α-cristobalite SiO2(101) slab with 4.9 single Si–OH groups per square nanometer of surface, reaction O-SiHCl2* + OH → O-SiCl2* + H2O (hydrogen abstraction by a radical; following O-H* + SiHCl3 → O-SiHCl2* + HCl; the grafted Si is bonded to one O of the surface), cell area 1.63 nm² by HSE06-D3(BJ)//r2SCAN+rVV10 (remark: not checked against measurements) => reaction energy (from the separated reactants to the separated products) -1.23 eV, reaction energy (from the separated reactants to the adsorbed products, before desorption) -1.59 eV, desorption energy of the gaseous product 0.36 eV
HfF4 (100), reaction Hf(OiPr)4* → Hf vacancy + Hf(OiPr)4(g) at a top Hf atom (originally bonded to 6 F), 1.52 nm² supercell by RPBE//r2SCAN+rVV10 (remark: not checked against measurements; a state may be metastable) => desorption energy of the etch product 0.48 eV
ordered Hf0.5Zr0.5O2 [Pc, no. 7], Sc_{Hf}-Ti_{Hf} associate, polar orthorhombic phase, Hf and Zr in alternate (001) planes, charge 0, spin 1/2, about C1 symmetry, nucleus: Ti with 7 O at 1.86 to 2.34 Å, part of the defect, 2.16 Å from the atom with the most spin by DFT-HSE06 (remark: a lower, rearranged state exists) => net spin on the atom (in its Voronoi cell) -0.032 electrons, net s spin on the atom (in its PAW sphere) -0.001 electrons, net p spin on the atom (in its PAW sphere) -0.003 electrons, net d spin on the atom (in its PAW sphere) -0.031 electrons
one Al atom adsorbed on the Ag(111) slab with an applied equibiaxial tensile strain of 1.5% by transition-state theory on PBEsol with r2SCAN+rVV10's prefactor (remark: not checked against measurements; the prefactor is assumed, and may be tenfold off) => rate per path of exchange with a surface atom (25 °C) 9.2 s⁻¹, rate per path of exchange with a surface atom (100 °C) 1900 s⁻¹, rate per path of exchange with a surface atom (250 °C) 780000 s⁻¹, rate per path of exchange with a surface atom (400 °C) 2.2e+07 s⁻¹
cubic Al2Sc [Fd-3m, no. 227], vacancies created by randomly removing Al atoms, c = 5.9/100 per lattice site, or 9% relative to Al sites only by DFT-PBEsol => density 2.98 g/cm³, volume change from the perfect crystal with as many sites (uncertain by 0.5 points or more) -1.9 %
cubic CeO2 [Fm-3m, no. 225], cubic fluorite phase, [100] tensile loading, zero lateral and shear stresses by DFT-r2SCAN (remark: run without spin, though a magnetic state lies lower at the highest stress; past the first instability in r2SCAN) => lowest phonon frequency (over a small supercell's wavevectors without the translations, negative if imaginary, at 7.5% tensile strain) -2.91 THz, lowest phonon frequency (over a small supercell's wavevectors without the translations, negative if imaginary, at 10% tensile strain) -4.56 THz, lowest phonon frequency (over a small supercell's wavevectors without the translations, negative if imaginary, at 15% tensile strain) -6.87 THz, lowest phonon frequency (over a small supercell's wavevectors without the translations, negative if imaginary, at 25% tensile strain) -10.07 THz, lowest phonon frequency (over a small supercell's wavevectors without the translations, negative if imaginary, at 37.5% tensile strain) -12.49 THz
amorphous mixed oxide of indium, gallium and zinc in the atomic proportions 1:2:1, O atom (bonded to 1 In, 1 Ga and 1 Zn; 3.24 Å from the defect) at an O vacancy (charge +2; the missing O was bonded to 1 In and 2 Ga; nearest metals In at 2.4 Å, Ga at 2.4 Å, Zn at 2.7 Å, Zn at 2.8 Å and Zn at 3.0 Å) by DFT-r2SCAN (remark: not checked against measurements; a learned potential made the glass; without the cell's charged background, about 0.2 eV higher per unit of positive charge; with the core hole its sign may differ) => initial-state O 1s binding-energy shift (relative to its element's mean in the defect-free film) -0.16 eV, initial-state O 1s binding-energy shift (relative to the same atom without the defect) -0.21 eV
the gas-phase protolysis WCl2F4 + HCl → WCl3F3 + HF by PBE0-D3(BJ)//ωB97X-D3(BJ) (remark: the same calculation in ωB97M-V missed its lab check on activation energies) => activation enthalpy at 298 K (from separated reactants, singlet path) 93.7 kJ/mol
Pca2_1 HfO2 (001) slab in vacuum (2 cation layers), polar axis along c, 2 H2O adsorbed on each surface per 26 Å² cell by r2SCAN+rVV10 (remark: not checked against measurements; it may have no barrier to the lower form; only metastable) => polar displacement in the film's middle as a share of the bulk's (along the bulk's direction) 28 %, polar displacement of the cations relative to the anions in the film's middle (in-plane magnitude) 0.056 Å, polar displacement of the cations relative to the anions in the film's middle (toward the positive face) 0.081 Å
bare β-Ga2O3 (010) surface, surface O atom (bonded to H and 2 Ga; level with the adsorbate-free surface's top heavy atom) beside reacted HBr (split into Br (on Ga) and H (on O)), adsorbate coverage of 0.73 per nm² by r2SCAN+rVV10 (remark: the surface is metastable, as it has a lower form; other products may be lower) => bond length O-H 0.96 Å, shortest bond length O-Ga 1.87 Å, longest bond length O-Ga 2.03 Å
Cu [Fm-3m, no. 225], ordered As-for-Cu substitution (1 per 16 Cu sites), Cu15As, no net charge, symmetry Im-3m, stretched along [110], other stresses zero by DFT-r2SCAN => strain energy (at 1% tensile strain) 0.5 meV/atom, strain energy (at 2.5% tensile strain) 2.7 meV/atom, strain energy (at 5% tensile strain) 9.1 meV/atom, strain energy (at 6.2% tensile strain) 13.0 meV/atom, strain energy (at 7.5% tensile strain) 17.1 meV/atom, strain energy (at 8.8% tensile strain) 21.1 meV/atom
rutile SnO2, Os_{Sn} center, charge +1, spin 3/2, about D2h symmetry, nucleus: O with 1 Os at 1.98 Å and 2 Sn at 2.12 Å, 1.98 Å from the atom with the most spin, mean of 2 alike by DFT-HSE06 => isotropic ¹⁷O hyperfine coupling a -1.28 MHz, axial ¹⁷O hyperfine coupling b (A∥ = a + 2b) -3.81 MHz, quadrupole coupling eQVzz/h of ¹⁷O 6.41 MHz, field-gradient asymmetry η 0.53, net spin on the atom (in its Voronoi cell) 0.107 electrons, net s spin on the atom (in its PAW sphere) 0.001 electrons